Relaxed structures from a DFT study of Li on Zn's site at the Zn core of the 30° Shockley partial in ZnS (F-43m)

They can include metastable forms and reference structures, such as a clean host or a free molecule. Learned potentials proposed many of the starting structures, and made any amorphous part.

The defect in the dipole's cell (LiS288Zn287, net moment 1 μB), relaxed in r2SCAN:
576
Lattice="20.4859 -18.6917 0.9476 19.2474 18.6917 -1.1336 0 0 15.2456" pbc="T T T"
Zn 12.668 9.684 -0.464
Zn 25.899 9.754 -0.527
S 12.691 12.034 -0.463
S 25.891 12.069 -0.487
S 21.55 5.832 -0.363
Zn 17.107 6.58 -0.364
Zn 23.736 6.629 -0.421
S 17.097 8.92 -0.4
S 23.709 8.953 -0.443
Zn 19.299 9.707 -0.395
S 19.314 12.044 -0.377
Zn 14.907 12.803 -0.391
Zn 21.515 12.841 -0.405
Zn 21.619 3.503 -0.273
S 21.556 15.174 -0.341
Zn 17.176 15.936 -0.304
S 17.451 -0.403 -0.06
S 24.029 -0.394 -0.07
Zn 13.031 0.356 -0.057
Zn 19.619 0.387 -0.084
Zn 26.194 0.421 -0.017
S 22.007 -3.499 0.095
Zn 17.569 -2.731 0.104
Zn 24.204 -2.727 0.123
S 15.394 -3.523 0.19
S 28.764 -3.432 0.231
Zn 15.446 -5.844 0.261
Zn 28.74 -5.797 0.308
S 11.004 -0.56 0.298
S 13.27 -6.664 0.388
Zn 11.037 -2.81 0.426
Zn 31.025 -2.719 0.535
Zn 8.849 -5.863 0.556
S 8.835 -3.555 0.635
S 35.443 -3.546 0.624
Zn 4.514 -2.711 0.742
S 31.229 -0.416 0.762
S 37.788 -0.416 0.754
Zn 9.022 0.384 0.849
Zn 35.609 0.371 0.798
S 4.601 -0.375 0.853
Zn 2.429 0.411 0.911
S 35.754 2.704 0.98
Zn 4.825 3.526 1.079
Zn 31.414 3.584 1.118
S 9.302 2.707 1.168
S 31.454 5.896 1.183
Zn 7.111 6.618 1.229
Li 29.267 0.594 1.297
S 29.251 2.864 1.347
Zn 11.565 3.387 1.427
S 11.555 5.764 1.399
Zn 27.025 6.679 1.356
S 13.774 8.902 1.449
S 27.008 8.99 1.369
Zn 24.808 12.863 1.43
S 18.237 5.82 1.548
S 24.851 5.854 1.48
Zn 13.764 6.549 1.488
Zn 20.432 6.605 1.541
S 20.41 8.937 1.51
Zn 15.982 9.683 1.502
Zn 22.605 9.733 1.469
S 16.007 12.027 1.515
S 22.61 12.062 1.493
Zn 18.215 12.816 1.532
S 16.115 2.703 1.599
S 22.735 2.718 1.64
Zn 18.305 3.485 1.632
Zn 24.901 3.529 1.561
S 18.266 15.154 1.595
Zn 20.475 15.959 1.575
S 20.731 -0.4 1.836
Zn 16.334 0.374 1.834
Zn 22.902 0.391 1.817
S 14.181 -0.419 1.884
S 27.305 -0.383 1.876
S 23.086 -15.945 2.017
S 18.689 -3.509 2.016
S 25.344 -3.5 2.04
Zn 20.875 -2.73 1.99
Zn 18.704 -15.18 2.055
S 18.766 -12.847 2.128
S 25.373 -12.824 2.106
Zn 20.969 -12.055 2.097
S 20.987 -9.72 2.121
Zn 23.191 -8.943 2.122
S 23.182 -6.605 2.091
Zn 18.749 -5.837 2.098
Zn 25.387 -5.837 2.124
Zn 14.274 -2.74 2.095
Zn 27.542 -2.686 2.075
Zn 14.408 -12.052 2.215
S 27.619 -9.722 2.181
Zn 16.587 -8.945 2.174
S 16.56 -6.621 2.163
S 29.849 -6.607 2.228
S 14.397 -9.738 2.261
Zn 29.836 -8.968 2.274
Zn 12.163 -5.899 2.304
S 12.133 -3.603 2.311
Zn 9.968 -8.95 2.395
S 9.953 -6.64 2.446
Zn 32.073 -5.877 2.386
S 32.117 -3.53 2.451
Zn 34.345 -2.764 2.533
S 5.586 -3.505 2.634
Zn 7.796 -2.71 2.561
S 7.857 -0.383 2.708
S 34.493 -0.423 2.695
Zn 32.327 0.399 2.656
Zn 38.885 0.39 2.669
S 1.331 -0.393 2.81
Zn 5.706 0.415 2.767
Zn 34.682 3.507 2.891
S 32.486 2.718 2.99
S 5.927 2.751 2.985
Zn 8.177 3.482 3.062
S 8.213 5.835 3.141
Zn 30.34 6.661 3.095
Zn 28.141 3.625 3.208
S 10.454 8.924 3.246
S 28.132 5.929 3.256
Zn 10.444 6.561 3.287
Zn 12.668 9.683 3.347
Zn 25.899 9.754 3.285
S 12.693 12.034 3.35
S 25.891 12.069 3.325
S 12.754 2.67 3.379
S 14.905 5.801 3.406
S 21.55 5.832 3.449
Zn 17.108 6.579 3.446
Zn 23.735 6.629 3.386
S 17.097 8.92 3.411
S 23.709 8.954 3.369
Zn 19.299 9.707 3.416
S 19.314 12.043 3.434
Zn 14.908 12.802 3.42
Zn 21.516 12.841 3.406
S 26.009 2.747 3.475
Zn 14.956 3.457 3.48
Zn 21.617 3.503 3.535
S 21.557 15.174 3.471
Zn 17.178 15.936 3.507
S 19.438 2.714 3.553
Zn 19.618 0.387 3.728
Zn 26.138 0.421 3.676
S 17.45 -0.404 3.753
S 23.995 -0.4 3.755
Zn 13.031 0.356 3.754
Zn 21.994 -15.167 3.928
S 22.002 -3.503 3.908
Zn 17.568 -2.732 3.916
Zn 24.2 -2.732 3.92
S 19.786 -15.966 3.954
S 22.064 -12.83 3.999
Zn 17.678 -12.061 4.041
Zn 24.276 -12.05 4.012
S 24.303 -9.707 4.03
Zn 19.882 -8.946 4.028
S 19.863 -6.613 4.005
S 26.524 -6.587 4.042
Zn 22.06 -5.838 3.99
S 15.393 -3.523 4.002
S 28.743 -3.438 4.023
S 15.482 -12.859 4.109
S 17.685 -9.732 4.074
Zn 26.516 -8.938 4.079
Zn 15.446 -5.845 4.072
Zn 28.736 -5.808 4.112
S 11.004 -0.56 4.113
Zn 13.287 -8.974 4.176
S 13.27 -6.665 4.199
Zn 11.037 -2.81 4.238
S 11.078 -9.719 4.287
Zn 30.981 -2.765 4.34
Zn 8.849 -5.863 4.367
S 8.836 -3.555 4.446
S 35.446 -3.547 4.435
Zn 4.515 -2.711 4.554
S 31.182 -0.397 4.599
S 37.781 -0.414 4.567
Zn 35.605 0.379 4.603
S 4.601 -0.375 4.665
Zn 2.43 0.411 4.722
Zn 9.022 0.385 4.659
S 35.751 2.708 4.79
Zn 4.825 3.526 4.891
Zn 31.462 3.578 4.902
S 9.303 2.707 4.979
S 31.443 5.882 4.989
Zn 7.112 6.618 5.04
Zn 29.24 0.622 5.079
S 29.246 2.869 5.146
Zn 11.565 3.387 5.239
S 11.556 5.764 5.21
Zn 27.019 6.681 5.165
S 27.007 8.99 5.183
Zn 24.808 12.863 5.241
S 24.847 5.858 5.295
Zn 13.765 6.549 5.299
S 13.775 8.903 5.261
S 20.41 8.938 5.321
Zn 15.983 9.683 5.313
Zn 22.605 9.733 5.28
S 16.008 12.027 5.326
S 22.61 12.062 5.305
Zn 18.216 12.816 5.343
S 16.115 2.703 5.411
Zn 18.304 3.485 5.444
Zn 24.893 3.538 5.361
S 18.237 5.82 5.359
Zn 20.431 6.605 5.351
S 18.267 15.154 5.406
Zn 20.476 15.959 5.386
S 22.732 2.722 5.455
S 27.317 -0.381 5.647
Zn 16.333 0.374 5.646
Zn 22.89 0.399 5.639
S 14.181 -0.419 5.696
S 20.725 -0.399 5.653
S 23.087 -15.945 5.829
S 18.688 -3.51 5.828
S 25.356 -3.482 5.849
Zn 20.874 -2.73 5.802
Zn 18.704 -15.178 5.866
S 18.766 -12.846 5.94
S 25.374 -12.824 5.917
Zn 20.969 -12.053 5.908
S 20.989 -9.718 5.933
Zn 23.193 -8.938 5.933
S 23.187 -6.598 5.902
Zn 18.748 -5.839 5.909
Zn 25.392 -5.83 5.934
Zn 14.274 -2.74 5.906
Zn 27.57 -2.736 5.891
Zn 14.404 -12.058 6.022
S 27.62 -9.721 5.993
Zn 16.584 -8.948 5.984
S 16.558 -6.624 5.975
S 29.848 -6.604 6.037
S 14.393 -9.744 6.072
Zn 29.837 -8.968 6.085
Zn 12.163 -5.9 6.115
S 12.133 -3.603 6.123
Zn 9.967 -8.95 6.205
Zn 32.074 -5.875 6.194
S 9.952 -6.641 6.258
S 32.111 -3.518 6.253
Zn 34.35 -2.77 6.34
S 5.587 -3.504 6.446
Zn 7.797 -2.709 6.373
S 7.858 -0.382 6.519
S 34.485 -0.424 6.501
Zn 32.344 0.421 6.521
Zn 38.885 0.391 6.478
S 1.331 -0.393 6.62
Zn 5.708 0.416 6.578
Zn 34.691 3.513 6.703
S 32.48 2.731 6.806
S 5.928 2.751 6.796
Zn 8.178 3.483 6.874
Zn 30.347 6.661 6.908
S 8.214 5.835 6.952
Zn 28.122 3.626 7.063
S 28.138 5.919 7.061
Zn 10.445 6.562 7.098
S 10.454 8.926 7.057
Zn 25.898 9.755 7.097
S 25.891 12.07 7.137
S 12.753 2.67 7.19
S 14.905 5.8 7.217
Zn 23.731 6.632 7.201
S 17.097 8.919 7.222
S 23.708 8.956 7.182
Zn 12.668 9.685 7.158
Zn 19.299 9.707 7.227
S 12.692 12.039 7.158
S 19.315 12.043 7.245
Zn 14.909 12.801 7.231
Zn 21.516 12.841 7.218
S 26.004 2.747 7.283
Zn 14.955 3.457 7.292
Zn 21.615 3.507 7.349
S 21.548 5.835 7.262
Zn 17.107 6.579 7.257
S 21.558 15.174 7.281
Zn 17.179 15.936 7.317
S 19.436 2.715 7.365
Zn 19.615 0.388 7.545
Zn 26.16 0.441 7.52
S 17.449 -0.404 7.566
S 24.024 -0.397 7.557
Zn 13.031 0.356 7.566
Zn 21.995 -15.165 7.739
S 22.008 -3.499 7.719
Zn 17.568 -2.732 7.728
Zn 24.205 -2.733 7.737
S 19.785 -15.965 7.765
S 22.064 -12.828 7.81
Zn 24.276 -12.048 7.823
S 24.304 -9.705 7.842
Zn 19.882 -8.944 7.84
S 19.865 -6.611 7.816
Zn 22.062 -5.835 7.802
S 15.393 -3.524 7.814
S 28.75 -3.439 7.843
S 15.478 -12.856 7.92
Zn 17.678 -12.059 7.852
S 17.684 -9.731 7.885
Zn 26.516 -8.937 7.89
S 26.525 -6.583 7.853
Zn 15.446 -5.846 7.884
Zn 28.739 -5.817 7.927
S 11.004 -0.56 7.924
Zn 13.288 -8.975 7.987
S 13.269 -6.666 8.011
Zn 11.037 -2.81 8.05
S 11.078 -9.722 8.097
Zn 8.849 -5.863 8.178
S 35.445 -3.546 8.244
Zn 30.991 -2.771 8.158
S 8.835 -3.555 8.258
Zn 4.515 -2.711 8.364
S 31.186 -0.399 8.422
S 37.78 -0.414 8.375
Zn 35.605 0.38 8.415
S 4.602 -0.375 8.475
Zn 2.432 0.412 8.532
Zn 9.022 0.384 8.472
S 35.749 2.709 8.601
Zn 4.826 3.527 8.702
Zn 31.466 3.591 8.731
S 9.302 2.707 8.791
S 31.444 5.889 8.804
Zn 29.257 0.623 8.938
Zn 7.112 6.619 8.852
S 29.251 2.869 8.969
Zn 11.565 3.387 9.05
S 11.555 5.764 9.021
Zn 27.021 6.676 8.978
S 27.008 8.985 8.991
S 24.848 5.856 9.104
Zn 13.765 6.549 9.11
S 13.775 8.903 9.07
S 20.408 8.939 9.133
Zn 15.983 9.683 9.124
Zn 22.603 9.734 9.093
S 16.008 12.027 9.136
S 22.609 12.063 9.117
Zn 24.807 12.865 9.053
S 16.114 2.703 9.222
Zn 24.892 3.538 9.186
S 18.236 5.821 9.171
Zn 20.429 6.607 9.165
Zn 18.216 12.815 9.154
S 18.267 15.154 9.215
Zn 20.476 15.959 9.196
S 22.734 2.72 9.264
Zn 18.303 3.486 9.256
Zn 22.905 0.396 9.449
S 14.18 -0.419 9.508
S 20.737 -0.398 9.462
S 27.325 -0.38 9.463
Zn 16.332 0.374 9.459
S 23.087 -15.944 9.639
S 18.691 -3.508 9.64
Zn 20.878 -2.729 9.615
Zn 18.705 -15.177 9.677
S 25.374 -12.823 9.728
Zn 20.969 -12.052 9.72
S 20.989 -9.716 9.744
Zn 23.193 -8.937 9.745
S 23.188 -6.596 9.714
Zn 18.75 -5.837 9.721
Zn 25.393 -5.831 9.749
S 25.359 -3.481 9.664
Zn 14.273 -2.74 9.718
Zn 27.572 -2.743 9.716
S 18.764 -12.845 9.751
Zn 14.408 -12.054 9.837
S 27.62 -9.719 9.804
Zn 16.586 -8.946 9.797
S 16.56 -6.622 9.786
S 14.393 -9.741 9.884
Zn 29.837 -8.969 9.897
S 29.85 -6.604 9.851
Zn 12.163 -5.901 9.927
S 12.133 -3.604 9.934
Zn 9.968 -8.952 10.017
Zn 32.076 -5.877 10.008
S 9.952 -6.643 10.069
S 32.114 -3.52 10.067
Zn 34.353 -2.771 10.154
Zn 7.796 -2.71 10.184
S 5.585 -3.504 10.257
S 7.856 -0.383 10.331
S 34.491 -0.424 10.311
Zn 38.891 0.392 10.285
S 1.334 -0.393 10.429
Zn 5.706 0.416 10.389
Zn 32.354 0.424 10.359
Zn 34.694 3.516 10.519
S 32.484 2.735 10.623
S 5.927 2.751 10.607
Zn 8.177 3.483 10.685
Zn 30.347 6.663 10.73
S 8.214 5.835 10.763
Zn 28.125 3.626 10.902
S 28.139 5.919 10.872
Zn 10.444 6.561 10.91
S 10.454 8.925 10.869
Zn 25.897 9.755 10.906
S 25.89 12.07 10.947
S 12.753 2.67 11.002
S 14.904 5.801 11.029
Zn 23.732 6.63 11.014
S 17.097 8.92 11.034
S 23.708 8.954 10.992
Zn 12.668 9.682 10.969
Zn 19.298 9.708 11.04
S 12.693 12.034 10.969
Zn 14.91 12.8 11.042
Zn 21.515 12.842 11.03
S 26.007 2.744 11.096
Zn 14.955 3.457 11.103
S 21.548 5.833 11.072
Zn 17.107 6.58 11.07
S 19.313 12.044 11.057
S 21.556 15.174 11.094
Zn 17.181 15.936 11.128
S 19.437 2.714 11.175
Zn 21.616 3.505 11.162
S 17.452 -0.403 11.376
S 24.03 -0.397 11.368
Zn 13.03 0.356 11.377
Zn 19.62 0.388 11.353
Zn 26.17 0.438 11.36
Zn 21.996 -15.165 11.549
S 22.011 -3.498 11.531
Zn 17.569 -2.731 11.539
S 19.786 -15.964 11.574
S 22.064 -12.828 11.621
Zn 24.276 -12.047 11.634
S 19.866 -6.61 11.628
Zn 22.064 -5.834 11.615
S 15.394 -3.523 11.624
Zn 24.209 -2.733 11.557
S 15.48 -12.853 11.733
Zn 17.68 -12.058 11.665
S 17.685 -9.729 11.697
S 24.304 -9.704 11.653
Zn 19.884 -8.943 11.652
Zn 26.517 -8.936 11.703
S 26.526 -6.582 11.666
Zn 15.446 -5.845 11.695
Zn 28.741 -5.815 11.743
S 28.753 -3.438 11.659
S 11.004 -0.56 11.736
Zn 13.288 -8.974 11.801
S 13.27 -6.665 11.822
S 11.078 -9.721 11.91
Zn 11.037 -2.811 11.861
Zn 8.849 -5.863 11.99
Zn 30.996 -2.765 11.976
S 8.835 -3.555 12.069
S 35.448 -3.548 12.054
Zn 4.514 -2.711 12.177
S 31.194 -0.4 12.237
S 37.794 -0.415 12.181
Zn 35.623 0.383 12.222
S 4.601 -0.375 12.287
Zn 2.43 0.412 12.345
Zn 9.021 0.384 12.283
S 35.754 2.712 12.413
Zn 4.825 3.526 12.513
S 9.302 2.707 12.602
Zn 31.467 3.584 12.561
S 31.445 5.888 12.62
Zn 7.111 6.618 12.663
Zn 29.274 0.625 12.794
S 29.253 2.873 12.794
S 11.555 5.764 12.833
Zn 27.018 6.681 12.79
S 27.007 8.99 12.8
Zn 11.565 3.387 12.862
S 24.848 5.852 12.914
Zn 13.764 6.549 12.922
S 13.774 8.903 12.883
S 20.409 8.938 12.944
Zn 15.982 9.684 12.937
Zn 22.604 9.733 12.904
S 16.007 12.028 12.949
S 22.609 12.062 12.928
Zn 24.808 12.863 12.864
S 16.114 2.703 13.033
Zn 24.898 3.531 13.01
S 18.237 5.821 12.982
Zn 20.431 6.605 12.976
Zn 18.215 12.816 12.966
S 18.265 15.155 13.029
Zn 20.474 15.959 13.009
S 22.734 2.719 13.073
Zn 18.304 3.486 13.067
S 14.181 -0.419 13.318
S 20.737 -0.398 13.27
S 27.33 -0.376 13.287
Zn 16.333 0.374 13.268
Zn 22.908 0.395 13.263
S 18.69 -3.508 13.45
Zn 20.877 -2.728 13.426
S 23.086 -15.944 13.451
Zn 18.708 -15.176 13.489
S 25.374 -12.824 13.539
Zn 20.971 -12.052 13.531
S 23.19 -6.596 13.526
Zn 18.749 -5.837 13.532
S 25.364 -3.479 13.479
Zn 14.274 -2.74 13.529
Zn 27.582 -2.735 13.543
S 18.768 -12.844 13.562
S 20.99 -9.716 13.555
S 27.62 -9.721 13.615
Zn 16.586 -8.946 13.609
Zn 23.195 -8.936 13.557
S 16.56 -6.622 13.597
Zn 25.395 -5.827 13.564
Zn 14.406 -12.055 13.653
S 14.394 -9.741 13.696
Zn 29.836 -8.967 13.71
S 29.849 -6.605 13.665
Zn 12.163 -5.9 13.738
S 12.134 -3.604 13.745
Zn 9.967 -8.95 13.83
Zn 32.075 -5.879 13.818
S 9.952 -6.641 13.88
S 32.121 -3.531 13.874
Zn 34.352 -2.768 13.964
Zn 7.796 -2.709 13.995
S 5.586 -3.504 14.069
S 7.857 -0.382 14.142
S 34.526 -0.427 14.108
Zn 38.886 0.391 14.101
S 1.332 -0.393 14.243
Zn 5.706 0.416 14.201
Zn 32.381 0.402 14.2
Zn 34.687 3.512 14.333
S 32.491 2.73 14.442
S 5.926 2.751 14.419
Zn 8.177 3.482 14.497
Zn 30.343 6.663 14.546
S 8.213 5.834 14.575
S 28.133 5.932 14.677
Zn 10.444 6.561 14.721
S 10.454 8.924 14.68
S 12.754 2.67 14.813
Zn 28.139 3.632 14.759
S 14.905 5.801 14.84
S 26.01 2.735 14.907
Zn 14.955 3.457 14.915
S 19.438 2.714 14.986
S 19.786 -15.966 15.387
Zn 21.995 -15.166 15.361
S 22.064 -12.829 15.432
Zn 24.276 -12.049 15.445
S 19.865 -6.611 15.439
Zn 22.062 -5.835 15.426
S 15.485 -12.855 15.544
Zn 17.681 -12.059 15.476
S 17.686 -9.73 15.508
S 24.305 -9.706 15.464
Zn 19.884 -8.943 15.463
Zn 26.517 -8.936 15.513
S 26.528 -6.585 15.477
Zn 13.288 -8.973 15.613
S 11.079 -9.717 15.721
